First-principles data

We ran r2SCAN+rVV10 on the band of the O-H stretch of OH bonded to Hf (one mode per cell) at the reacting site before the step OH* + CF3COOH → O2CCF3* + H2O on hydroxylated (-111) face of monoclinic-phase HfO2 with singly coordinated OH at 2.3 nm⁻² and bridging OH at 2.3 nm⁻² (supercell cross-section 1.3 nm²) and found that its mean length of the stretching bonds is 0.961 Å and its Cartesian force constant between the bond's two atoms (along the bond) is 49.7 eV/Å².
When polar orthorhombic (Pca21) Hf0.5Zr0.5O2 with Y on 6.25% of the cation sites and compensating vacancies on 1.56% of the O sites ((001) film at +3% biaxial strain, one quasi-random Hf15Zr15Y2O63 cell, single domain, axis 1 the long one and 3 along the polarization as counted from fluorite) is calculated with r2SCAN+rVV10 (remark: not checked against measurements), the piezoelectric constant e33 is -2.38 C/m², the piezoelectric constant e31 is -3.72 C/m², the piezoelectric constant e32 is -2.27 C/m², the piezoelectric constant e15 is -0.71 C/m² and the piezoelectric constant e24 is 0.30 C/m².
We ran HSE06 on r2SCAN geometries on an O atom (bonded to 1 In and 3 Zn; 3.67 Å from the defect) at interstitial H (charge -1; as a hydroxyl; nearest metals In at 2.5 Å, Ga at 2.5 Å, Ga at 2.6 Å, Zn at 2.6 Å and In at 3.1 Å) in low-density a-InGaZnO4 model with ρ = 5.53 g·cm⁻³ (remark: such values missed their lab check; a learned potential made the glass; metals trap two of the electrons, and in HSE06 such forms are almost never as stable as charge +1; includes a lasting rearrangement of the glass) and found that its quadrupole coupling C_Q of ¹⁷O is 2.87 MHz.
When a Mo atom (in Cl3MoO; bonded to O and 3 Cl, and to 2 Ru of the surface) of reacted MoOCl4 (split into Cl3MoO (on Al and Ru) and Cl (on Al and Ru)) on bare RuAl (110) substrate (coverage 1.00 × 10¹⁴ cm⁻²) is calculated with RPBE ΔSCF on r2SCAN+rVV10 geometries (remark: its lab check passed, but had no case like this; its calibration, in a metal, may not carry over; other products may be lower; less sure for a transition metal in a compound), the core-level Mo 3d5/2 binding energy (from the Fermi level, calibrated to one measured line) is 229.12 eV.
When a freestanding Hf0.5Zr0.5O2 membrane with (001) faces and 6 cation layers, derived from the monoclinic P21/c polymorph (Hf/Zr in alternate layers, double-sided adsorption, 2 HCl per side, cell area 27 Å²) is calculated with HSE06 on r2SCAN+rVV10 geometries (remark: not checked against measurements; sensitive to the arrangement of H), the magnitude of the difference between its faces' vacuum levels is 0.17 eV and the change in ionisation energy from the bare film (from the bulk band edge, mean of both faces) is 1.33 eV.
We ran LAK on KNi2In9 (P6/mmm) (r2SCAN structure) and found that its product ρλ of resistivity and mean free path (constant mean free path, along a) is 29.1 ×10⁻¹⁶ Ω m², its product ρλ of resistivity and mean free path (constant mean free path, along c) is 17.4 ×10⁻¹⁶ Ω m² and its product ρλ of resistivity and mean free path (constant mean free path, from the conductivity's mean over directions) is 23.8 ×10⁻¹⁶ Ω m².
When Cl at an interstitial site in ordered Ga0.125Al0.875N (Cm, #8) (ordered alloy) is calculated with r2SCAN, the Bader charge of the Cl atom (defect charge +1) is -0.34 e and the Bader charge of the Cl atom (defect charge -1) is -0.95 e.
When the elementary step WOCl4* + * → WOCl3* + Cl* on W(110) is calculated with rev-vdW-DF2 (remark: this method puts whole depositions too far uphill), the reaction energy (each species adsorbed separately) is -1.22 eV.
When B incorporated on the Se sublattice in gamma-indium monoselenide (at the 3a Wyckoff position with 3 In nearest neighbours, average distance 2.65 Å) is calculated with r2SCAN+rVV10, the unpaired electrons (charge 0) is 1, the unpaired electrons (charge -1) is 0.0 and the local moment on the B atom (charge 0, in its PAW sphere) is 0.12 μB.
When Sn-doped monoclinic Hf0.5Zr0.5O2 (P21/c) with 6.25% of cation sites substituted (σ = 0, single SQS configuration, Hf15Zr15Sn2O64) is calculated with r2SCAN+rVV10, the monoclinic angle is 99.0 degrees and the volume per cation site is 34.65 Å³.
When the gas-phase reaction Zn(MeCp)2 → Zn(MeCp) + MeCp is calculated with a collision-limit estimate on CCSD(T)//PBE0-D3(BJ) (remark: not checked against measurements), the log10 of an upper bound on the high-pressure rate constant in s⁻¹ (200 °C) is -8.8, the log10 of an upper bound on the high-pressure rate constant in s⁻¹ (300 °C) is -3.7 and the log10 of an upper bound on the high-pressure rate constant in s⁻¹ (400 °C) is -0.2.
We ran ωB97M-V without VV10//ωB97X-D3(BJ) on gaseous W(C6H6) (name: (benzene)tungsten) (remark: a ground state's spin is unsure) and found that its dipole moment is 1.14 D.
When WF6 adsorbed on methylated a-SiO2 representing SiOCH, with surface densities of 2.8 nm⁻² for Si-CH3 and 1.4 nm⁻² for OH (simulation cell cross-section 1.45 nm²) is calculated with transition-state theory on ωB97M-V//r2SCAN+rVV10 (remark: not checked against measurements; one patch of a glass that a learned potential made; the slab may have a lower form), the Arrhenius activation energy of molecular desorption (250 °C) is 0.38 eV, the log10 of the rate constant of molecular desorption in s⁻¹ (150 °C) is 11.0, the log10 of the rate constant of molecular desorption in s⁻¹ (250 °C) is 11.9, the log10 of the rate constant of molecular desorption in s⁻¹ (350 °C) is 12.5 and the log10 of the rate constant of molecular desorption in s⁻¹ (450 °C) is 12.9.
We ran transition-state theory on optB88-vdW//r2SCAN+rVV10 on H2 adsorbed on amorphous Ta2O5 surface of 4.7 OH/nm² carrying the O-MoF5* product of the MoF6 step O-H* + MoF6 → O-MoF5* + HF (10 Pa gas pressure, 1.27 nm² cell) (remark: not checked against measurements; one patch of a glass that a learned potential made; the precursor's own reaction is doubtful; the slab has a lower form) and found that its log10 of the equilibrium fractional coverage by the intact molecule, ignoring reactions (250 °C) is -7.6.
When chromium-doped tetragonal ZrO2 (space group P42/nmc) with Cr on 6.25% of its cation sites and compensating vacancies on 1.56% of its O sites (σ = 0, single SQS configuration, Zr30Cr2O63) is calculated with r2SCAN (remark: not checked against measurements), the mean optical permittivity is 5.06.
When Hf incorporated on the Mo sublattice in molybdenite (molybdenum disulphide) (P6_3/mmc, #194) (under the most favourable growth conditions for the dopant, Δμ_Hf = -2.44 eV and Δμ_Mo = 0 eV relative to the elemental phases) is calculated with r2SCAN+rVV10 with HSE06 band edges (remark: not checked against measurements), the formation energy with Fermi level at valence band top (charge 0) is 1.69 eV, the formation energy with Fermi level at valence band top (charge -1) is 2.06 eV, the formation energy with Fermi level at valence band top (charge -2) is 2.85 eV and the formation energy with Fermi level in mid gap is 1.32 eV.
We ran r2SCAN on boron-doped 4H-SiC (P6_3mc) with [B_Si] = 7.6×10²⁰ cm⁻³ (1.56% of that sublattice) (periodic array of neutral dopants, site beside 4 C (hexagonal), at the undoped r2SCAN lattice, site symmetry 3m) (remark: not checked against measurements; another form is close in energy, and other methods may prefer it) and found that its change from spin-orbit coupling in the Fermi level's depth in the band (undoped host with as many holes in rigid bands) is 0.004 eV.
We ran r2SCAN on the P-4m2 phase of Si3Ge with aluminum substituted for 6.25% of its germanium atoms (7.5×10²⁰ dopants per cm³) (chemically ordered alloy, periodic neutral impurities, r2SCAN lattice of the undoped host, spin-orbit coupling neglected) (remark: the same calculation in HSE06 missed its lab check) and found that its optical effective mass along c (undoped host with as many holes in rigid bands) is 0.343 m_e and its optical effective mass perpendicular to c (undoped host with as many holes in rigid bands) is 0.344 m_e.
We ran LAK on r2SCAN geometries on GaAs (F-43m) with Se on 6.25% of the As sites (1.4×10²¹ cm⁻³) (periodic array of neutral dopants, at the undoped r2SCAN lattice, no spin-orbit coupling) (remark: not checked against measurements) and found that its shift of the valence band edge on doping (aligned at the host's cores) is -0.135 eV, its spectral weight kept by the valence band edge is 97 %, its share of the valence band edge on Se is 3.2 %, its shift of the conduction band edge on doping (aligned at the host's cores) is -0.189 eV, its spectral weight kept by the conduction band edge is 96 % and its share of the conduction band edge on Se is 3.7 %.
We ran CCSD(T) with measured sublimation enthalpies and rev-vdW-DF2's formation energy of the solid on the reaction Nb(N(CH3)2)5(g) + Si2Cl6(g) + 1/2 H2(g) → NbSi2(s) + 5 HCN(g) + 5 CH4(g) + 6 HCl(g) and found that its reaction enthalpy at 298 K is 6.61 eV.
When a 4-atom Ni cluster on Ta(110) (lowest form found, unreacted with the surface) is calculated with RPBE (remark: the same calculation in r2SCAN+rVV10 missed its lab check), the binding energy per atom against isolated adatoms (positive if bound) is 0.04 eV, the energy to detach one atom as an isolated adatom is 0.07 eV, the energy per atom relative to the bulk metal is -0.45 eV, the binding energy per atom against free atoms (positive if bound) is 4.58 eV and the energy to split into adsorbed clusters of 2 and 2 atoms is 0.13 eV.
When the reaction Ru(cymene)(chd)(g) + 2 CH3CH(CH3)OH(g) → Ru(s) + C6H6(g) + 2 CH3C(CH3)O(g) + 5 C2H4(g) (chd: 1,3-cyclohexadiene, cymene: p-cymene) is calculated with ωB97M(2) with measured sublimation enthalpies (remark: the same calculation in ωB97M-V missed its lab check), the reaction enthalpy at 298 K is 4.06 eV.
We ran r2SCAN+rVV10 on the reaction Si-H + HF → Si-F + H2 of one molecule with one Si-H bond in hydrogenated amorphous silicon nitride (SiN:H) with 20% H (modelled as Si44N62H26) (at one 1.49 Å bond picked as typical, with the attacked Si bonded to 1 H and 3 N, and the leaving H to 1 Si) (remark: the glass is a bond-switching model) and found that its calculated gap of the cell at Γ (before the molecule comes) is 3.54 eV, its calculated gap of the cell at Γ (with the molecule beside it, before it reacts) is 3.48 eV, its calculated gap of the cell at Γ (at the transition state) is 3.35 eV and its calculated gap of the cell at Γ (in the product) is 3.52 eV.
When the wet-etch step in which aqueous NH2OH, reacting through its O, breaks the Zr-O bond of Zr(OH)3-OZr(OH)3 (cluster model for ZrO2) (with 3 more explicit water molecules and 1 mol dm⁻³ etchant, entering group attaches to the metal first, not the most favourable route found) is calculated with r2SCAN-D4/SMD//B3LYP-D4 (remark: this method missed its lab check; the metal has fewer neighbors than in many solids, so may react far more easily than its film; the metal may hold too few waters; ωB97M-V's barriers on metals are below measured ones; forms with a further bridge, which can be much lower, were left out), the Gibbs energy barrier at 25 °C (largest rise from the reactants or any minimum reached first) is 65.3 kJ/mol.
When MoCl adsorbed on Mo(321) is calculated with rev-vdW-DF2 (remark: some starts fell apart, so it may be short-lived), the net Bader charge on the adsorbate is -0.54 e, the work function change on adsorption (one adsorbate per 1.11 nm²) is 0.01 eV and the highest harmonic wavenumber of the adsorbate is 248 cm-1.
When an isolated system of one neutral calcium atom and one neutral arsenic atom (lowest-energy state found, separate α and β spatial orbitals) is calculated with scalar-relativistic r2SCAN, the net number of unpaired spins (0.5 Å apart) is 3, the net number of unpaired spins (0.6 Å apart) is 3, the net number of unpaired spins (0.7 Å apart) is 3, the net number of unpaired spins (0.8 Å apart) is 3, the net number of unpaired spins (0.9 Å apart) is 1 and the net number of unpaired spins (1 Å apart) is 1.
We ran r2SCAN+rVV10 on the reaction HF(g) → F(surface) + 1/2 H2(g) on F/Ir(111) with 3.9 F atoms nm⁻² adsorbed on the originally clean surface (0.76 nm^2 surface supercell) (remark: this method missed its lab check) and found that its mean reaction energy (from zero up to this coverage) is 0.16 eV.
When the gas-phase oxygen transfer MoCp2 + N2O → MoOCp2 + N2 is calculated with transition-state theory with Eckart tunneling on r2SCAN-D4//ωB97X-D3(BJ) (remark: the same calculation in ωB97M-V missed its lab check on rates; spin-contaminated; needs a change of spin, so may be far slower; overstated, as the saddle lies below the reactants), the log10 of the rate constant in cm³ molecule⁻¹ s⁻¹ (100 °C, singlet path, high-pressure limit) is -9.4, the log10 of the rate constant in cm³ molecule⁻¹ s⁻¹ (200 °C, singlet path, high-pressure limit) is -9.4, the log10 of the rate constant in cm³ molecule⁻¹ s⁻¹ (300 °C, singlet path, high-pressure limit) is -9.4 and the log10 of the rate constant in cm³ molecule⁻¹ s⁻¹ (400 °C, singlet path, high-pressure limit) is -9.5.
We ran vdW-DF2 on ZrCl4 on O-terminated TiN(111), with 1 ML O in the next-layer N sites and 1/3 of the O atoms capped by H (adsorbed without dissociation, 1.08/nm²) (remark: not checked against measurements; an idealized termination) and found that its adsorption energy (negative if bound) is -0.93 eV.
We ran r2SCAN+rVV10 on a free-standing (100) film of 2 cation layers cut from body-centred tetragonal (P42/mnm) AlN (hkl relative to a 5.3 Å × 5.3 Å × 3.1 Å cell, unpassivated) (remark: not checked against measurements) and found that its energy of the crystal that it was cut from relative to the bulk wurtzite (P63mc) phase is 71.5 meV per cation.
When the gas-phase dissociative electron attachment e⁻ + EtC≡CEt → CH3CH2CCCH2 + CH3⁻ (parent molecule: 3-hexyne) is calculated with B2GP-PLYP-D3(BJ)//ωB97X-D3(BJ) (remark: not checked against measurements), the thermochemical threshold energy at 0 K is 3.26 eV.
When fcc Cu(111) with a H coverage of 7.9 atoms/nm², randomly deposited and annealed (averaged over 2 configurations, surface cell area 89 Å²) is calculated with PBEsol + Boltzmann transport (remark: the same calculation in r2SCAN missed its lab check), the diffuseness 1 - p of electron scattering (share of drift momentum lost, 0 if specular) is 0.908 and the added resistivity times thickness per surface of a thick film is 10.49 μΩ cm nm.